Calculated properties

crystal & space group & theory & result \\
\hline
Bi1 Sb1 Se3 & R3m & LDA & G$_{Hill}$ 29.29 GPa; E$_{Hill}$ 72.91 GPa; second-order elastic constant C$_{11}$ 100.8 GPa; second-order elastic constant C$_{12}$ 28.41 GPa; second-order elastic constant C$_{13}$ 30.88 GPa; second-order elastic constant C$_{33}$ 58.71 GPa \\
Mo1 Ta2 & Fmmm & PET-MAD-S 1.6 (machine-learned potential) & G$_{Hill}$ 56.76 GPa; E$_{Hill}$ 151.4 GPa; Poisson's ratio (Voigt–Reuss–Hill average) 0.334; polycrystalline longitudinal elastic wave velocity v$_l$ 3.933 km s⁻¹; polycrystalline shear wave velocity 1.964 km s⁻¹; Debye temperature Θ$_D$ from the average sound velocity 254.0 K \\